According to revPBE+D3(BJ), AuIn (P4/mmm, #123) (+3% [001] uniaxial strain) has a calculated Eg of 0.00 eV. As measured, unstrained AuIn (phase not stated) has a band gap of 0 eV (a metal, no gap).
According to DFT-PBEsol, La₂MnSnO₆ (C2/m, #12) (-2% [100] uniaxial strain) has a highest spin moment of any atom of 3.973 μB, an E_strained − E_unstrained of 2.409 meV atom⁻¹ and a stress along the uniaxial loading direction (positive for tension) of -2.817 GPa.
According to PBE+D3(BJ), WMo3S5Se3 (Pm) (+3% uniaxial strain along [010], other dimensions held) has a low-frequency dielectric constant of 13.3.
At the DFT-PBEsol level, MoFeNi₂P₂ (Amm2, #38) shows an atomic volume of 11.4 Å³ per atom.